Q: What does HISS give for monoclinic intermetallic Fe7Ni3 (space group C2/m, No. 12)?
A: The DOS within ~0.2 eV of EF is 0.256 states/eV per atom, the DOS spin polarization near EF is -19.80 % and the max. atomic spin moment ms is 3.102 μ_B.

Task: estimate the DFT-PBEsol result for monoclinic ordered Hg0.6Zn0.4Se (space group Cm, No. 8).
Answer: volume per atom 26.1 Å^3/atom

Task: estimate the DFT-r2SCAN result for orthorhombic intermetallic Pd2In (space group Pnma, No. 62).
Answer: DOS within ~0.4 eV of EF 0.385 states/eV per atom

Q: What does revTPSS give for hexagonal CrW3C2N2 (space group P-6m2, No. 187)?
A: The ΔHf is -0.25 eV atom⁻¹.